Q: What does r2SCAN give for interstitial N in beta-Si3N4 (P63/m) (charge -1, on the N site with 3 Si at 1.73 to 1.74 Å, atom: N with 1 N at 1.54 Å and 3 Si at 1.70 to 2.15 Å, part of the defect)?
A: The ground-state Bader charge of N is -1.57 e.